Compound & Space group & Case & Functional & Remark & Result \\
\hline
Mg3Ga2O6 & R3m & - & r²SCAN+rVV10 & - & electron band mass 0.30 mₑ \\
CuTiHf & I4mm, no. 107 & +3% uniaxial strain along [100] & PET-OMat-S (machine-learned potential) & - & average volume per atom 17.2 Å³/atom \\
SrP4 & P21/c, no. 14 & - & PET-OMAD-S (machine-learned potential) & without LO-TO splitting & maximum zone-center phonon frequency (no LO-TO splitting) 459 1/cm \\
Cu3AsS4 & P-43m, no. 215 & -1% uniaxial strain along [110] & PBEsol & - & lowest zone-center optical phonon frequency (negative if imaginary) 79.61 1/cm \\